crystal; space group; system; functional; remark; density of states within about 0.2 eV of the Fermi level [states/eV per atom]
InTaP2O; C2/m; at 12 GPa; PBEsol; doubtful; 0.073
SbCoO3; P4mm; at 6 GPa; PBE; -; 0.373
ZrTaC2; Pmmm; -; PBEsol+SOC; -; 0.425
CoTiNi2Ge4; Pm; +1% biaxial strain in the (100) plane; PBE+SOC; -; 0.549